{"formula": "FrPbBi(010) slab", "sg": "Imm2", "case": "10.8 Å thick film", "xc": "HSE12", "calculated E_g (direct) [eV]": 1.087}
{"formula": "La2PtAuZn4", "sg": "Amm2", "xc": "LDA", "density of states within about 0.4 eV of the Fermi energy [states/eV per atom]": 0.584}
{"formula": "Ba2NH", "sg": "R3m", "case": "neutral H vacancy, 28-atom cell, from the pure elements", "xc": "LDA", "remark": "doubtful: it includes the strain energy of another functional's geometry", "defect formation enthalpy ΔH_f [eV]": 1.6}
{"formula": "VRh", "sg": "P4/mmm", "case": "Co substituting for V, 1 in 16", "xc": "PBEsol", "ΔE_sub [eV]": 0.4}
{"formula": "Ta5Ru6Ni(001) slab", "sg": "Immm", "case": "6.4 Å thick film", "xc": "r2SCAN", "average nearest-neighbour interatomic distance [Å]": 2.612, "height difference between the highest and lowest nuclei in the film [Å]": 4.544, "min. internuclear distance [Å]": 2.588}
{"formula": "NbW4Mo", "sg": "Amm2", "xc": "PBEsol", "softest optical mode frequency at q = 0 (negative if unstable) [cm-1]": 125.0}
{"formula": "fergusonite lutetium niobate", "sg": "C2/c", "case": "substitutional Dy on the Lu site (Dy_{Lu}), Dy doping level: 25%", "xc": "TASK", "total magnetization of the cell [μB]": 5, "largest single-site spin moment (m_max) [μB]": 4.802}
{"formula": "beta-InSe", "sg": "P63/mmc", "case": "Fe substituting for In, 1 in 16", "xc": "HSE06+D3(BJ)", "ΔE_sub [eV]": 1.1}